DFT results

[r²SCAN+rVV10] In₂Se₃ in Cm, monoclinic: formation energy = -0.6 eV atom⁻¹; vs experiment: In2Se3 (SOL-A): formation enthalpy -78 kcal/mol, or -0.676 eV/atom (298 K)